With DFT-HSE06, we obtain for a Ni substitutional on Sn in cassiterite (SnO2) (net spin 3 μB at charge -1 and 2 μB at charge -2) (remark: the spin is unsure) a (-1/-2) thermodynamic transition level above the valence band edge of 1.99 eV and a (-1/-2) thermodynamic transition level below the conduction band edge of 0.87 eV. Calculations on the Ti-Mg pair (Ti_Hf–Mg_Hf) in baddeleyite-type HfO2 (charge -2) with DFT-r2SCAN yield a Bader charge of one O atom 0.6 Å from the defect center of -1.20 e, a Bader charge of one O atom 2.3 Å from the defect center of -1.25 e, a net Bader charge of one oxygen atom located 2.4 Å from the center of the defect, for the lower-valued of 2 kinds of site there of -1.38 e, a net Bader charge of one oxygen atom located 2.4 Å from the center of the defect, for the higher-valued of 2 kinds of site there of -1.25 e, a Bader charge of one Hf atom 2.7 Å from the defect center of 2.64 e and a mean Bader charge on 3 O atoms at 2.9 Å from the defect centre of -1.33 e.